Calculated properties

Calculations on Ru(cyclo[CH2CHCHCHCHCH])(CO)3 adsorbed on Ru(10-11) with r2SCAN+rVV10//rev-vdW-DF2 (remark: the same calculation in rev-vdW-DF2 missed its lab check; some starts fell apart, so it may be short-lived) yield a ΔE_f [Ru(s), CH4(g), H2O(g), H2(g) reference] of 8.61 eV.